Computed values

ZrCuAl2 [P4/mmm] by optB88-vdW -> density of states within about 0.4 eV of the Fermi energy 0.412 states/eV per atom
Pb7Se5Te2 [C2/m], Bi substituting for Pb (site 1 of 4), 1 in 21 by r2SCAN meta-GGA -> substitution energy 1.33 eV
ScRhCoSi2 [I-4m2], (100) face, 3.8 Å thick film by DFT (PBEsol) -> electron work function 4.61 eV
FeBiSbF8 [Cm] by PBEsol+DMFT (remark: doubtful: differences from other cells or methods may come from unequal k-meshes, smearings or other settings) -> computed energy band gap 3.13 eV
TlInSe [C2/m], (100) face, 5.4 Å thick film by DFT (PBEsol) -> specific surface energy 0.21 J m⁻²
B2 RhAl [Pm-3m], Ti substituting for Rh, 1 in 16 by r2SCAN meta-GGA -> substitution energy 2.28 eV
MgZnSi2O6 [C2/c] by HSE06 hybrid DFT -> computed direct gap Eg,dir 6.192 eV
CaY2Se4 [P2/m] by DFT (PBEsol) -> computed widest band gap in the vicinity of the Fermi level 0.990 eV, computed E_gap (HOMO-LUMO) 0.990 eV
TiTa2W5 [I4/mmm], Mn_Ti, 1 of 4 replaced by HSE06 hybrid DFT -> substitution energy 1.71 eV
Sc3Ru2Ir [P-3m1], (10-10) face, 3.9 Å thick film by DFT (PBEsol) -> specific surface energy 2.06 J m⁻²
Na2SrSnI6 [R3], Se_I (site 1 of 2), 1 of 18 replaced by r2SCAN meta-GGA -> M_tot per cell 1 μB, maximum atom-resolved spin moment 0.198 μB
TaTiRu4Rh2Al4 [I4mm] by r2SCAN meta-GGA -> E_form -0.87 eV atom⁻¹
Zr6CN [P-31c], neutral N_i, pure-element reservoirs, 32-atom supercell by WC (remark: doubtful: it includes the strain energy of another functional's geometry) -> formation energy E_f -4.40 eV
Y2RhAl4Ge2 [I4/mmm], (100) face, 4.2 Å thick film by SevenNet-0 (machine-learned potential) -> specific surface energy 1.13 J m⁻²
MgHg4Se3STe [C222_1] by DFT (PBEsol) -> E_form -0.39 eV atom⁻¹
Nb2Ru2CN [Imma] by r2SCAN meta-GGA -> E_form -0.54 eV atom⁻¹
Ti4Hf2Ir4Co2AlGa3 [Fmm2] by PET-OMat-S (machine-learned potential) -> bulk modulus K 164 GPa
BaPtGe3 [I4mm], Pd substituting for Pt, 1 in 5 by optB88-vdW (remark: doubtful: it includes the strain energy of another functional's geometry) -> substitution energy 0.35 eV
Fe3Co4Ge2 [P-3m1], (0001) face, 7.4 Å thick film by r2SCAN meta-GGA -> electron work function 4.30 eV
YSc2PtGa3Ge2 [Amm2] by HSE06 hybrid DFT (remark: doubtful: it includes the strain energy of another functional's geometry) -> E_form -0.90 eV atom⁻¹
Cs2PoBr6 [Fm-3m], In_Po, 1 of 4 replaced by r2SCAN meta-GGA -> maximum atom-resolved spin moment 0.084 μB
SnPtS2Te2 [Pm], neutral Sn-on-S antisite (next to 1 Pt and 2 Sn), 24-atom cell by r²SCAN+D3(BJ) -> mean outward NN displacement Δr around the defect 0.016 angstrom, maximum host-atom displacement 0.206 angstrom
V3RuTe6 [R-3] by HSE06 hybrid DFT (remark: not the ground state; doubtful: the cell and its end members may not have kept one structure) -> mixing enthalpy with respect to R-3 Ru2Te3 and R-3 V2Te3 20.04 meV atom⁻¹
SnW2MoS8 [Pmm2], Sb_W (site 1 of 2), 1 of 4 replaced by r²SCAN+D3(BJ)-ATM -> density of states within about 0.4 eV of the Fermi energy 0.269 states/eV per atom